First-principles data

r2SCAN run on Pt2AuAl (P4/mmm), (1 0 1) facet, outermost layer half a layer of Au, subsurface Pt finished: outer atoms move out from slab middle (Au) = -0.08 Å